Simulation summary

monoclinic Tl2Pb2S3 in No. 12 (-1% biaxial strain in the (001) plane) was studied in r2SCAN+rVV10, where its a equals 13.80 Å, its lattice parameter b equals 4.103 Å, its c equals 6.834 Å, its ρ equals 7.928 g/cm³, its average nearest-neighbor distance equals 2.776 Å and its minimum distance from Tl to its nearest neighbors equals 2.898 Å. hexagonal TiGaB in No. 187 was studied in GGA-PBEsol, where its a equals 3.520 Å, its c equals 3.337 Å, its ρ equals 5.953 g/cm³, its average nearest-neighbor distance equals 2.232 Å, its minimum distance from Ti to its nearest neighbors equals 2.630 Å and its d_max from Ti to its first coordination shell equals 2.630 Å.